HSE06 on r2SCAN geometries predicts that an In atom (bonded to 5 O; to 6 O without the defect; 2.33 Å from the defect) at interstitial H (charge -1; as a hydroxyl; nearest metals In at 2.3 Å, In at 2.4 Å, In at 2.7 Å, In at 2.9 Å and In at 2.9 Å) in non-crystalline In-Ga oxide of metal composition In:Ga = 3:1 (remark: such values missed their lab check, which had only other elements; a learned potential made the glass; metals trap two of the electrons, and in HSE06 such forms are almost never as stable as charge +1) has a quadrupole coupling C_Q of ¹¹⁵In of 179 MHz.
PBEsol gives Au migration along the fcc Cu Σ11 (113)[11̄0] symmetric tilt GB (remark: the same calculation in r2SCAN missed its lab check) an activation energy including any defect formation (along [1-10]) of 1.43 eV, an activation energy including any defect formation (along [33-2]) of 1.95 eV, an activation energy in the easiest direction minus the bulk's of -0.50 eV and an activation energy in the easiest direction minus the bulk's, plus the segregation energy of -0.76 eV.
HSE06 gives a boron-on-nitrogen antisite (BN) in h-BN (total magnetic moment 1 μB for q = +1 and 0 μB for q = 0) (remark: such values missed their lab check) a relaxation energy (charge +1, from the geometry of charge 0) of 0.76 eV and a relaxation energy (charge 0, from the geometry of charge +1) of 1.38 eV.
PBEsol ΔSCF on r2SCAN geometries gives an O atom (bonded to 2 W at 2.19 to 2.20 Å and 2 Hf at 2.23 to 2.25 Å; 2.6 Å from the defect's centre; 1.6 Å into the orthorhombic Hf0.5Zr0.5O2 from the electrode's outer plane that the polarization points away from) at an O vacancy (1.4 Å outside the electrode's outer plane that the polarization points away from) in a stack of orthorhombic Hf₀.₅Zr₀.₅O₂ MIM structure (W(001) electrodes, O excess of 6.0 atoms/nm²) (remark: atoms' shifts narrowly missed their lab check; one small model of the interface; the stack has a lower, rebuilt form; atoms move off their sites; the defect has rebonded away from its first site) a core-level O 1s binding-energy shift (relative to the same atom without the defect) of 0.73 eV, an initial-state part of the O 1s shift (relative to the same atom without the defect) of 0.71 eV and a final-state (screening) part of the O 1s shift (relative to the same atom without the defect) of 0.02 eV.
r2SCAN molecular dynamics predicts that a recoiling Si atom in Si2N2O (sinoite structure, axes c < b < a, bonded to 3 N and 1 O, 200-atom cell at 0 K, kicked about 3° off [010], 31° from pointing at a bonded neighbour, on a line that passes 0.9 Å from the N atom 1.5 Å ahead, one trajectory after a recoil of 51.4 eV) has a kinetic energy of the struck atom (at 36.39 fs) of 11.20 eV, a kinetic energy of the struck atom (at 55.87 fs) of 5.52 eV, a kinetic energy of the struck atom (at 83.44 fs) of 1.02 eV, a kinetic energy of the struck atom (at 124.99 fs) of 1.14 eV, a kinetic energy of the struck atom (at 186.59 fs) of 0.31 eV and a kinetic energy of the struck atom (at 275.96 fs) of 0.14 eV.
transition-state theory on r2SCAN+rVV10 predicts that the reaction O-Ti(OtBu)3* + H2O → O-Ti(OH)(OtBu)2* + tBuOH (co-reactant's ligand exchange; following O-H* + Ti(OtBu)4 → O-Ti(OtBu)3* + tBuOH; the grafted Ti is bonded to one O of the surface) on α-cristobalite SiO₂(101) with a single-silanol surface concentration of 4.9 × 10¹⁴ cm⁻² (1.63 nm² supercell) (remark: this method missed its lab check on barriers; a higher saddle may lie on the way; the products lie above the transition state) has a log10 of the rate of crossing the barrier in s⁻¹ (from the gas at 1 Torr, per free site, 100 °C) of 4.9, a log10 of the rate of crossing the barrier in s⁻¹ (from the gas at 1 Torr, per free site, 200 °C) of 4.1, a log10 of the rate of crossing the barrier in s⁻¹ (from the gas at 1 Torr, per free site, 300 °C) of 3.6, a log10 of the rate of crossing the barrier in s⁻¹ (from the gas at 1 Torr, per free site, 400 °C) of 3.3, a log10 of the rate constant of crossing the barrier in s⁻¹ (from the adsorbed state, 100 °C) of 6.2 and a log10 of the rate constant of crossing the barrier in s⁻¹ (from the adsorbed state, 200 °C) of 7.4.
r2SCAN+rVV10 gives a C atom (in C4F5; bonded to 2 C, and to Si of the surface) of reacted hexafluorobutadiene (split into C4F5 (on Si) and F (on Si)) on F-covered Si(100)-p(2×1) with all dimers doubly occupied (one F per dimer Si) (adsorption density 0.85 nm⁻²) (remark: other products may be lower) a shortest bond length C-C of 1.34 Å, a longest bond length C-C of 1.45 Å, a bond length C-Si (to the surface) of 1.86 Å and a height above the adsorbate-free surface's top heavy atom of 0.4 Å.
RPBE ΔSCF on r2SCAN+rVV10 geometries gives a C atom (in C3H7O; bonded to H, O and 2 C) of reacted iPrOH (split into C3H7O (on Ta) and H (on Ta)) on pristine tantalum (110) substrate (adsorption density 0.81 nm⁻²) (remark: not checked against measurements; other products may be lower) a core-level C 1s binding-energy shift (relative to C bonded to H, O and 2 C in gaseous iPrOH, after adding the adsorbate-free surface's work function) of -1.14 eV.